Calculated properties

Within r2SCAN+rVV10, H-passivated Ge(111) slab, one H per top Ge atom, with 9.6 H per square nanometre adsorbed on it (in-plane supercell area: 1.25 nm2) (remark: a rebuilt layer, which a real surface needn't reach; this method missed its lab check on level shifts) is found to have a highest occupied state of the slab's upper half relative to the vacuum level of -4.85 eV and a conduction band edge of the slab's upper half on the absolute (vacuum) scale of -3.66 eV.

initially bare GaN(10-10), after replacing 4.1 N per nm² by 3 F each (0.99 nm² cell) was studied in HSE06//r2SCAN+rVV10, where its highest occupied state of the slab's upper half relative to the vacuum level equals -8.77 eV and its conduction band edge of the slab's upper half on the absolute (vacuum) scale equals -4.93 eV.

initially unpassivated silicon (111), 2×2 adatom model with rest atoms, after adsorbing 15.6 bromine atoms per nm² (in-plane supercell area: 1.53 nm2) was studied in r2SCAN+rVV10 (remark: a rebuilt layer, which a real surface needn't reach; this method missed its lab check on level shifts), where its highest occupied state of the slab's upper half relative to the vacuum level equals -6.01 eV and its conduction band edge of the slab's upper half on the absolute (vacuum) scale equals -4.95 eV.